Calculated properties

| Compound | Symmetry | Method | Result |
|---|---|---|---|
| Sc4ZrRu | P4/mmm | r2SCAN | bare conduction-electron plasma energy E_p 2.93 eV; lowest principal unscreened plasma frequency 2.35 eV; energy of the lowest-lying plasmon 13.17 eV; plasmonic figure of merit −ε′/ε″ at 633 nm 0.15; solar absorptivity of the opaque material 44 %; T_lum (film thickness 10 nm) 33 % |
| Zr2Fe2Al | Cmmm | r2SCAN | bare conduction-electron plasma energy E_p 3.97 eV; lowest principal unscreened plasma frequency 2.73 eV; energy of the lowest-lying plasmon 15.63 eV; solar absorptivity of the opaque material 42 %; T_lum (film thickness 10 nm) 17 %; energy width ΔE of the hyperbolic window 0.00 eV |
| Zr6PdAs2 | P-62m | r2SCAN | bare conduction-electron plasma energy E_p 3.26 eV; lowest principal unscreened plasma frequency 2.33 eV; energy of the lowest-lying plasmon 17.46 eV; solar absorptivity of the opaque material 42 %; T_lum (film thickness 10 nm) 22 %; energy width ΔE of the hyperbolic window 0.00 eV |
| Mg3Ag13 | P4mm | r2SCAN | bare conduction-electron plasma energy E_p 7.32 eV; lowest principal unscreened plasma frequency 6.47 eV; energy of the lowest-lying plasmon 7.29 eV; plasmonic figure of merit −ε′/ε″ at 633 nm 8.9; solar absorptivity of the opaque material 11 %; T_lum (film thickness 10 nm) 57 % |
| Nb2Cr3Si | R-3m | r2SCAN | bare conduction-electron plasma energy E_p 3.47 eV; energy of the lowest-lying plasmon 21.36 eV; solar absorptivity of the opaque material 37 %; T_lum (film thickness 10 nm) 14 %; energy width ΔE of the hyperbolic window 0.00 eV; interband ε_2 averaged over 800–2500 nm 54 |
| TaMoSi | P-62m | r2SCAN | bare conduction-electron plasma energy E_p 2.38 eV; lowest principal unscreened plasma frequency 1.91 eV; energy of the lowest-lying plasmon 22.32 eV; solar absorptivity of the opaque material 45 %; T_lum (film thickness 10 nm) 13 %; energy width ΔE of the hyperbolic window 0.00 eV |
| RhCu2Zn5 | I4/mmm | r2SCAN | bare conduction-electron plasma energy E_p 6.51 eV; lowest principal unscreened plasma frequency 5.06 eV; energy of the lowest-lying plasmon 13.84 eV; plasmonic figure of merit −ε′/ε″ at 633 nm 1.1; solar absorptivity of the opaque material 30 %; T_lum (film thickness 10 nm) 38 % |
| YFeRuP2 | I-4m2 | r2SCAN | bare conduction-electron plasma energy E_p 3.97 eV; lowest principal unscreened plasma frequency 3.34 eV; energy of the lowest-lying plasmon 20.42 eV; solar absorptivity of the opaque material 49 %; T_lum (film thickness 10 nm) 30 %; energy width ΔE of the hyperbolic window 0.00 eV |